Calculated properties

With DFT (r2SCAN), we obtain for the 193Ir Mössbauer spectrum of Ti6Ir2N (C2/m) a Mössbauer quadrupole splitting of iridium of 1.44 mm/s, an EFG tensor eigenvalue Vzz for Ir of 8.71 ×10²¹ V/m² and an Ir quadrupolar asymmetry parameter ηQ of 0.67.
With DFT (r2SCAN), we obtain for the 197Au Mössbauer spectrum of Y4AuC2Sb (P-6m2) a Mössbauer quadrupole splitting of gold of 3.22 mm/s, an EFG tensor eigenvalue Vzz for Au of 30.4 ×10²¹ V/m² and an Au quadrupolar asymmetry parameter ηQ of 0.00.
With DFT (r2SCAN), we obtain for the 197Au Mössbauer spectrum of MnAuSn2 (P-3m1) a Mössbauer quadrupole splitting of gold of -1.04 mm/s, an EFG tensor eigenvalue Vzz for Au of -9.81 ×10²¹ V/m² and an Au quadrupolar asymmetry parameter ηQ of 0.00.
With DFT (r2SCAN), we obtain for the 193Ir Mössbauer spectrum of Ti2MnIr (P4/mmm) a Mössbauer quadrupole splitting of iridium of 3.66 mm/s, an EFG tensor eigenvalue Vzz for Ir of 23.7 ×10²¹ V/m² and an Ir quadrupolar asymmetry parameter ηQ of 0.00.